First-principles data

1. ilmenite CdSnO3 (R-3), Cu substituting for Cd, 1 in 8: PET-OMat-S (machine-learned potential) substitutional energy 2.17 eV
2. Al9CuMoW (P312), Ga replacing Al (GaAl) (site 4 of 4), on 1 of 27 sublattice sites: PET-MAD-S 1.6 (machine-learned potential) substitutional energy 0.18 eV